Calculated properties

Q: What does B3LYP-D4/C-PCM with no outer waters give for [Ru(C10H12N2O8)(H2O)]2- in aqueous media (octahedral, singlet, ligand bound by 2 amine N and 3 carboxyl O; ligand, in any protonation state: ethylenediaminetetraacetate)?
A: The minimum Ru–N_amine distance is 2.072 Å, the longest ligand Ru–N(amino) bond distance is 2.156 Å, the shortest Ru–O bond distance to the ligand's carboxyl O is 2.099 Å, the Ru–O(ligand carboxyl) bond length (max.) is 2.142 Å and the length of the Ru–O(aqua) bond is 2.195 Å.